Computed values

## rhombohedral ordered Ga0.5Al0.5Sb (R3m, No. 160)
DFT-PBEsol results
minimum optical phonon frequency ω_min at the Γ point (imaginary modes negative): 37.85 cm^-1

## hexagonal Ca3Al4Zn2 (P-62m, No. 189), lattice parameters set to Ca3Al4Sn2 values
DFT-PBEsol results
ab-plane electron-phonon resistivity at room temperature: 37.52 uOhm cm
c-axis electron-phonon resistivity at room temperature: 18.29 uOhm cm
total EPC strength λ: 0.390
electronic mean free path at room temperature: 6.594 nm

## rhombohedral BePb3S3Se (R3m, No. 160)
DFT-PBEsol results
ΔH_f: -0.41 eV per atom

## hexagonal Ru5Al3 (P-6m2, No. 187)
DFT-r2SCAN results
volume per atom: 14.0 A^3/atom

## Ba8NiPt3 (R-3m)
DFT-PBEsol results
ΔH_f: -0.44 eV per atom

## tetragonal ordered W0.25Mo0.75 (P4/nmm, No. 129)
rSCAN results
volume per atom: 15.7 A^3/atom

## trigonal Ir2Si3 (P-3m1, No. 164)
DFT (LDA) results
incompressibility: 229 GPa

## monoclinic Ba2MnH7 (Cm, No. 8), lattice parameters set to Ba2ReH7 values
DFT-HSE06 results
minimum optical phonon frequency ω_min at the Γ point (imaginary modes negative): 27.07 cm^-1

## RbAuC2 (P4/mmm), -4.5% uniaxial strain along [001]
DFT-r2SCAN results
average lateral strain: 0.057 %

## trigonal Ta2Ti4C3N3 (P3m1, No. 156)
DFT-PBEsol results
minimum optical phonon frequency ω_min at the Γ point (imaginary modes negative): 75.16 cm^-1
ab-plane electron-phonon resistivity at room temperature: 42.81 uOhm cm
c-axis electron-phonon resistivity at room temperature: 35.33 uOhm cm
total EPC strength λ: 0.500
electronic mean free path at room temperature: 4.904 nm

## tetragonal CuBO2 (I-42d, No. 122)
HISS results
calculated bandgap energy: 3.99 eV

## rhombohedral LaYBi2 (R-3m, No. 166), +1% isotropic strain within the (10-10) plane
r²SCAN+SOC results
near-Fermi-level density of states (DOS, window half-width ≈ 0.2 eV): 0.152 states/eV per atom
mean Fermi velocity ⟨v_F⟩: 6.005 10⁵ m/s
total energy per atom referenced to zero strain: 1.961 meV per atom
mean in-plane stress (negative in compression): 0.918 GPa

## CuAu-ordered CuInS2 (P-4m2), +3% biaxial strain in the (110) plane, other dimensions held
DFT-HSE06 results
average distance from each atom to its closest neighbor: 2.431 Å
minimum distance from In to its nearest neighbors: 2.514 Å
distance from In to its farthest first-shell neighbor: 2.514 Å

## hexagonal WTaCu2 (P-6m2, No. 187)
DFT-HSE06 results
near-Fermi-level density of states (DOS, window half-width ≈ 0.2 eV): 0.573 states/eV per atom
mean Fermi velocity ⟨v_F⟩: 5.771 10⁵ m/s

## monoclinic Sn2HfGeP4 (Cm, No. 8)
DFT-HSE06 results
ΔH_f: -0.08 eV per atom

## Fr2LiScBr2Cl4 (I4/mmm)
r²SCAN+SOC results
calculated bandgap energy: 3.72 eV

## tetragonal Ca3W2N6 (I4/mmm, No. 139), -2.4% isotropic strain within the (001) plane
DFT-r2SCAN results
relative change in the (001) interplanar spacing: 2.007 %

## zinc-blende cadmium monosulfide (F-43m, No. 216), uniaxial [001] strain of +0.5%
PET-OMat-S (machine-learned potential) results
total energy per atom referenced to zero strain: 0.079 meV per atom
σ (uniaxial, tension positive): 0.174 GPa

## monoclinic NaHF (C2/m, No. 12)
PBEsol+D4 results
minimum optical phonon frequency ω_min at the Γ point (imaginary modes negative): 102.8 cm^-1
average high-frequency dielectric constant: 1.815
orientationally averaged refractive index in the long-wavelength limit: 1.347

## tetragonal ZrWMo (I4mm, No. 107)
DFT-PBEsol results
Debye temperature from elastic constants: 355.2 K

## Ti2C (P-31m)
DFT-HSE06 results
near-Fermi-level density of states (DOS, window half-width ≈ 0.2 eV): 0.717 states/eV per atom

## tetragonal Au4CuSi (P4/mmm, No. 123)
DFT-HSE06 results
near-Fermi-level density of states (DOS, window half-width ≈ 0.2 eV): 0.275 states/eV per atom

## Ag2ZnPbTe4 (I-42m), at 4 GPa
r²SCAN+SOC results
near-Fermi-level density of states (DOS, window half-width ≈ 0.2 eV): 0.203 states/eV per atom

## cubic NaKTe (F-43m, No. 216)
DFT-PBEsol results
effective mass of electrons: 0.25 m0